According to r²SCAN, monoclinic silver lead chloride (AgPbCl3) (Pm) has a V/N of 33 Å³ per atom.